Q: What does DFT (r2SCAN) give for Bi substituting for Sn (next to 3 Cu and 3 Ni) in Ni2AuCuSn4 [P-3m1] (1 in 16)?
A: The lattice constant a is 4.081 Å, the lattice constant c is 10.42 Å, the mean distance from the doped site to its 6 nearest neighbours is 2.717 Å and the change in volume per atom is 0.830 %.

Q: What does DFT (r2SCAN) give for a 2D slab of GeRhTe₃?
A: The ionization energy is 5.12 eV.